Calculated properties

The (110) surface of SnPbS2 (space group P4/mmm) (11.8 Å film) was studied in PBEsol, where its ionization potential equals 4.2 eV. the K₂Sn₂AsSb(112̄0) surface (space group P3m1) (6.5 Å thick film) was studied in PBE, where its ionization potential equals 3.3 eV. the YScInN₃(112̄0) surface (space group P3m1) (6.7 Å thick film) was studied in PBE, where its ionization potential equals 3.8 eV. Within PBE, the (11-20) surface of MgZnO2 (space group R-3m) (4.5 Å film) is found to have an ionization potential of 3.9 eV. Within PBEsol, a sheet of Bi6Te6Se2S is found to have an ionization potential of 5.4 eV. Within LDA, an ultrathin sheet of LiSbO₂ (space group P4mm) (4 layers thick) (remark: doubtful) is found to have an ionization potential of 5.0 eV. An ultrathin sheet of WS₂ was studied in r2SCAN, where its ionization potential equals 5.9 eV. Within r²SCAN+D3(BJ), an ultrathin sheet of GeSSe (space group P2₁/m) (3 layers thick) is found to have an ionization potential of 5.8 eV. the InGaAl₂Sb₄(010) surface (space group Cm) (11.0 Å thick film) was studied in HSE06, where its ionization potential equals 5.1 eV. Within PBE, the rhombohedral perovskite LaAlO₃(112̄0) surface (5.4 Å thick film) is found to have an ionization potential of 5.7 eV. The (110) surface of Sn2S3Te (space group Imm2) (10.9 Å film) was studied in PBE, where its ionization potential equals 5.5 eV. Within PBE+D3(BJ), the Si₃GeC₂(010) surface (space group Cc) (10.1 Å thick film) is found to have an ionization potential of 4.9 eV.